{"compound": "one Zr atom on free-standing monolayer 1T-SnS2 with two S vacancies, one in each face and as close as they can be", "method": "r2SCAN+rVV10", "remark": "this method missed its lab check", "energy at the top of the pass-through barrier, relative to the atom far from the sheet [eV]": -5.85, "formation energy of the pass-through transition state, referenced to bulk Zr [eV]": 0.11, "transition-state energy of through-layer migration, adatom on the pristine layer as reference [eV]": 0.28}
{"compound": "single Zr atom on free-standing monolayer 1H-MoSe2 with one Se of the top layer substituted by O", "method": "RPBE on r2SCAN+rVV10 geometries", "remark": "the same calculation in r2SCAN+rVV10 missed its lab check; the top is a crossing of two electronic states; the highest hop lies on one face, not in the crossing", "energy at the top of the pass-through barrier, relative to the atom far from the sheet [eV]": -1.80, "transition-state energy of through-layer migration, adatom on the pristine layer as reference [eV]": 0.08}
{"compound": "one N atom on free-standing monolayer h-BN with a four-atom hole (one N and its three neighbours) whose 6 rim atoms each carry one H", "method": "r2SCAN+rVV10", "remark": "not checked against measurements; roughly relaxed, and needn't be a minimum or a saddle", "E − E_free atom with the atom fixed at the bottleneck of the widest channel [eV]": 0.42}
{"compound": "one H atom on free-standing monolayer h-BN with a 21.8° tilt boundary of pentagons and heptagons, with B-B bonds", "system": "the relaxed defect's two sides differ, and one is called the upper", "method": "r2SCAN+rVV10", "remark": "not checked against measurements; roughly relaxed, and needn't be a minimum or a saddle", "E − E_free atom with the atom fixed at the bottleneck of the widest channel [eV]": 0.41}
{"compound": "isolated Ca atom on substrate-free 1T-TiS2 single layer with a cross-layer S vacancy pair on nearest-neighbour top and bottom sites", "method": "r2SCAN+rVV10", "remark": "this method missed its lab check; includes a lasting relaxation of the sheet; the empty opening is metastable; the highest hop lies on one face, not in the crossing", "energy at the top of the pass-through barrier, relative to the atom far from the sheet [eV]": -3.13, "formation energy of the pass-through transition state, referenced to bulk Ca [eV]": -0.90, "transition-state energy of through-layer migration, adatom on the pristine layer as reference [eV]": 1.88}
{"compound": "one S atom on free-standing monolayer h-BN with a four-atom hole (one B and its three neighbours)", "method": "r2SCAN+rVV10", "remark": "r2SCAN+rVV10 missed the one such barrier measured; bonds of the sheet break open", "ΔE from the free atom to the saddle point for through-sheet diffusion [eV]": -5.08, "transmission transition-state energy referenced to the adsorbed atom on the undefected layer [eV]": -4.33}
{"compound": "Re adatom on a free-standing 1H-WSe2 monolayer with two neighbouring V_Se2 column vacancies, top and bottom Se missing in each", "method": "rev-vdW-DF2 on r2SCAN+rVV10 geometries", "remark": "the same calculation in r2SCAN+rVV10 missed its lab check", "energy at the top of the pass-through barrier, relative to the atom far from the sheet [eV]": -5.17, "transition-state energy of through-layer migration, adatom on the pristine layer as reference [eV]": -4.22}
{"compound": "one Br atom on free-standing graphene with a 21.8° tilt boundary of pentagons and heptagons", "method": "rev-vdW-DF2 on r2SCAN+rVV10 geometries", "remark": "r2SCAN+rVV10 missed the one such barrier measured; bonds of the sheet break open; partly strain, at r2SCAN+rVV10's lattice constant", "ΔE from the free atom to the saddle point for through-sheet diffusion [eV]": 9.18, "energy relative to ½ Br2 at the transition state for passing through [eV]": 10.42, "transmission transition-state energy referenced to the adsorbed atom on the undefected layer [eV]": 10.04}